The (110) surface of bcc Fe [Im-3m] (5.9 Å film) was studied in GGA-PBE, where its total magnetic moment per atom equals 2.55 Bohr magnetons per atom.
Ge1 Si1 W1 [Pmmn, No. 59] was studied in GGA-PBE, where its DOS within ~0.4 eV of EF equals 0.221 states/eV per atom.
Within GGA-PBEsol, the (10-10) face of hcp lanthanum metal (thickness t = 9.5 Å) is found to have a surface formation energy of 0.85 J m⁻².
Measurements on BaSe (cubic, Fm-3m) find an electron affinity of 0.95 eV (298 K). Within PBEsol+SOC, the (001) face of rock-salt barium monoselenide [Fm-3m, No. 225] (thickness t = 6.6 Å) is found to have an electron affinity χ of 2.22 eV.